formula & symmetry & case & theory & remark & result \\
\hline
RuSnPb2O6 & P4/mmm & - & r2SCAN meta-GGA & - & spin polarisation near the Fermi level -88.25 % \\
Cu2CdSnO4 & P-3m1 & -0.75% biaxial strain in the (0001) plane & DFT-LDA & - & spin polarisation near the Fermi level -22.40 %; largest spin moment on one atom 0.140 μB \\
ordered Ru$_{2}$Si$_{0.25}$Ge$_{0.75}$ & P$\bar{6}$m2 & - & optB88-vdW & - & spin polarisation near the Fermi level -17.63 %; largest spin moment on one atom 0.787 μB \\
WCrO$_{6}$ & P4/mmm & with the lattice vectors of WMoO$_{6}$ & DFT (PBE) & doubtful & spin polarisation near the Fermi level -46.75 % \\